DFT results

A Ga atom (bonded to 4 O; 3.72 Å from the defect) at an O vacancy with one H 2.9 Å away (charge -1; as H on metal; the missing O was bonded to 1 Ga and 3 Zn; the metals nearest to the vacant site are Zn at 1.7 Å, Ga at 1.7 Å, Zn at 1.7 Å, Zn at 2.6 Å and Zn at 2.9 Å) in a-InGaZnO (In:Ga:Zn = 1:3:6) was studied in HSE06 on r2SCAN geometries (remark: such values missed their lab check; a learned potential made the glass; metals trap two of the electrons, and in HSE06 such forms are almost never as stable as charge +1), where its NQCC C_Q for Ga-71 equals 17.1 MHz. Within TASK, H_i in the interfacial region of GeO2 on Ge(001) (depth of 5.0 Å in amorphous GeO2 from interface 1, 1 O neighbor(s) in charge state +1, 1 O neighbor(s) in charge state -1) (remark: one site in one model; includes a wider rearrangement of the stack; the H stays a proton, with its electrons on the stack's own atoms; not converged with the cell's size; its depth differs with its charge; the same calculation in HSE06 missed its lab check) is found to have an effective correlation energy U (negative for negative-U behavior), charge state 0 of 0.09 eV. Within r2SCAN meta-GGA, the V_Al-N_i complex in Al8Mo3 in C2/m, #12 (Al vacancy at the 4i site, nearest neighbor Al at 2.65 Å, β = 101°) (remark: not checked against measurements) is found to have a formation energy relative to the most stable N site in the extreme Al-rich limit, where a native defect has zero formation energy of 2.57 eV, a formation energy relative to the most stable N site in the extreme Mo-rich limit, where a native defect has zero formation energy of 1.22 eV and a defect formation energy relative to the lowest-energy N site, with chemical potentials halfway between their extremes of 1.74 eV. The V_O-Y_Hf complex in zircon-type HfSiO4 (charge 0, spin 1/2, about Cs symmetry, nucleus: Hf with 8 O at 2.09 to 2.27 Å, 3.64 Å from the atom with the most spin) was studied in HSE06 hybrid DFT (remark: this charge is never the stable one; the isotropic part lacks core polarization), where its ¹⁷⁷Hf isotropic hyperfine parameter a_iso equals 24.7 MHz and its ¹⁷⁷Hf dipolar HFC A_dip (A∥ = A_iso + 2A_dip) equals 2.05 MHz. An O atom (bonded to 1 In and 2 Ga at 1.88 to 2.10 Å) in a-InGaZnO (In:Ga:Zn = 3:2:1) (defect-free quenched configuration #8) was studied in HSE06 on r2SCAN geometries (remark: such values missed their lab check; a learned potential made the glass), where its ¹⁷O quadrupole coupling constant (C_Q) equals 4.27 MHz. Within RPBE//rev-vdW-DF2, HI_ad on the NiAl(110) facet terminated by both Al and Ni and already bearing I adatoms at an areal density of 7.5 nm⁻² (0.94 nm² surface supercell) (remark: the same calculation in rev-vdW-DF2 missed its lab check on clean surfaces; an adsorbed state may be short-lived; it binds differently on the clean surface) is found to have a coverage-induced change in adsorption energy from the clean surface (positive if weaker) of -0.01 eV. a lead adatom on gold (100) was studied in transition-state theory on r2SCAN+rVV10 (remark: this method missed its lab check on barriers), where its hop frequency per pathway in the easiest direction at 25 °C equals 110 s⁻¹, its hop frequency per pathway in the easiest direction at 100 °C equals 12000 s⁻¹, its hop frequency per pathway in the easiest direction at 250 °C equals 2.5e+06 s⁻¹ and its hop frequency per pathway in the easiest direction at 400 °C equals 4.8e+07 s⁻¹. one Li atom on free-standing monolayer 1H-MoS2 with one S vacancy in the upper face, at 6% biaxial tension (where it lands from above) was studied in r2SCAN+rVV10, where its Q_B(Li) equals 0.91 e, its local magnetic moment on the Li atom from Hirshfeld partitioning equals 0.00 μ_B, its total spin moment of the cell equals 1 μ_B, its shortest Li-S distance equals 2.45 angstrom and its shortest Li-Mo distance equals 3.06 angstrom.